With TPSS, we obtain for Ta2SnS2Se4 (space group P3m1, No. 156) a computed electronic band gap of 0.0 eV.